Calculated properties

Calculations on orthorhombic KCs₃Cl₄ in Cmmm with DFT (r2SCAN) yield a lattice parameter a of 9.709 Å, a length of lattice vector b of 13.69 Å and a c of 4.827 Å.